Computed values

At the WC level, Cl_O (site 1 of 4) in MgHfTi₂O₇ in C2 (1-in-21 replacement) shows a total magnetic moment per cell of 1 Bohr magnetons and a maximum spin magnetic moment on a single atom of 0.689 Bohr magnetons.
According to DFT (PBEsol), Ga_Pd (site 2 of 2) in Na₂Pd₃O₄ in Immm (1-in-12 replacement) (remark: doubtful) has a total magnetic moment per cell of 0.492 Bohr magnetons and a maximum spin magnetic moment on a single atom of 0.091 Bohr magnetons.